DFT-r2SCAN run on Bi4Sn4AuPd (P222_1), (2+2) SL finished: mean distance from Bi to its 4 nearest neighbours = 3.160 Å